Crystal & Symmetry & System & Theory & Remark & DOS within ~0.4 eV of E$_F$ [states/eV per atom] \\
\hline
Sr$_4$CuAuAs$_2$ & P4/mmm & P4/mmm atomic arrangement with 33% mixed pairs & DFT (PBEsol) & doubtful & 0.433 \\
Ba$_4$Zn$_6$AlTlSn$_8$ & I$\bar{4}$2m & - & r²SCAN+SOC & doubtful & 0.236 \\